Simulation summary

## tetragonal MgSe (space group #136)
hybrid DFT (HSE06) results
calculated band-gap energy: 3.6 eV
experimental value: MgSe (zinc blende, F-43m): band gap = 4.05 eV (300 K)